Crystal & Symmetry & Case & Theory & Remark & Result \\
\hline
GaMnNi2 & - & (100)-oriented film, about 8 Å thick ({110} on the underlying tetragonal axes) & PBE & - & density of states within about 0.2 eV of the Fermi energy 0.740 states/eV per atom; spin polarization P close to the Fermi level -8.70 %; largest atomic spin magnetic moment 3.825 Bohr magnetons \\
khatyrkite (CuAl2) & - & (1 0 1) face, 9.4 Å film & r2SCAN & - & average nearest-neighbour interatomic distance 2.484 angstrom; slab thickness d between the centres of the outermost atoms 8.111 angstrom; minimum atomic pair distance r_min 2.421 angstrom \\
In2AgCuSe4 & I-4, #82 & - & PBE & - & Debye temperature ΘD from the average sound velocity 198.1 K \\
MoWS3Se & P3m1, #156 & chlorine substitutional on sulfur (site 5 of 6), 1 in 18 & LDA & - & calculated widest DOS gap near the Fermi level EF 0.342 eV; calculated energy gap between occupied and unoccupied states 0.000 eV \\
TiSc2SiO7 & Cm, #8 & (0 1 0) face, 13.1 Å film & PBE & - & E_surf 1.16 J/m^2 \\
ScInO3 & R-3 & - & SevenNet-l3i5 (machine-learned potential) & - & polycrystalline shear modulus in the Voigt-Reuss-Hill approximation 65.38 GPa; modulus of elasticity (Hill average) 172.6 GPa; c11 267.8 GPa; c12 137.7 GPa; c13 107.5 GPa; c33 215.7 GPa \\
Co2PtNiSi4 & Pm & Al substituting for Si (site 1 of 4), 25% Al & LDA & - & density of states within about 0.4 eV of the Fermi energy 0.419 states/eV per atom \\
zircon-type lutetium(III) phosphate & - & (1 1 0) face, 7.2 Å film & PBEsol & - & ionization energy 7.51 eV \\
dinickel silicide (Ni2Si) & Pnma, #62 & (0 1 0) face, 7.4 Å film & MACE-MPA-0 (machine-learned potential) & - & E_surf 2.10 J/m^2 \\
In2GaAlN4 & P21 & neutral N vacancy (next to 1 Ga and 3 In), 32-atom cell, from the pure elements & SevenNet-0 (machine-learned potential) & - & energy of formation 1.59 eV \\
HfWN & P31m & - & PBEsol & - & density of states within about 0.4 eV of the Fermi energy 0.311 states/eV per atom \\
SnCdSb2 & R3m, #160 & (11-20) face, 9.3 Å film & PBEsol & - & conduction band minimum below the vacuum level 4.50 eV \\
scandium orthoaluminate (ScAlO3) & R3c, #161 & (11-20) face, 10.1 Å film & r2SCAN & - & ionization energy 6.92 eV \\
CuNiHf2 & Amm2, #38 & (0 1 0) face, 6.4 Å film & PBEsol & - & work function φ 3.62 eV \\
NbTaB2 & Amm2, #38 & (0 1 0) face, 6.5 Å film & PBEsol & - & calculated band gap 0.00 eV \\
Hf4Se4Te3S & P3m1 & - & PBE+D3(BJ) & - & mean atomic volume 25.9 Å³/atom \\
Ni2Mn2Co2CuFe & P4mm, #99 & - & PBE & - & a 2.860 angstrom; c-axis length 5.717 angstrom; density 8.245 g/cc; average nearest-neighbour interatomic distance 2.458 angstrom; mean nearest-neighbour (NN) distance of iron for a coordination number of 8 2.478 angstrom; mean nearest-neighbour (NN) distance of copper for a coordination number of 8 2.477 angstrom \\
thorium dodecaboride (ThB12) & Fm-3m, #225 & (0 0 1) face, 3.8 Å film & r2SCAN & doubtful & density of states within about 0.2 eV of the Fermi energy 0.135 states/eV per atom \\
AlInN2 & I-42d, #122 & (1 1 0) face, 9.9 Å film & r2SCAN & - & ionization energy 5.45 eV \\
Bi2MnSe2Te2 & R3m, #160 & 2D sheet, 1 layer & rev-vdW-DF2 & doubtful & ionization energy 4.73 eV \\
Al2GaInPAs3 & Amm2, #38 & - & GW (G0W0 from PBE) & - & calculated band gap 1.26 eV \\
Cd3Mg & - & (0001)-oriented film, about 10 Å thick & PBEsol & - & density of states within about 0.2 eV of the Fermi energy 0.371 states/eV per atom \\
zircon-type ZrSiO4 & - & - & HSE06@PBE & - & calculated direct gap Eg,dir 7.157 eV \\
NbTa2Si6 & C222, #21 & neutral vacancy on the niobium sublattice, 36-atom cell & r2SCAN+rVV10 & - & density of states within about 0.4 eV of the Fermi energy 0.291 states/eV per atom \\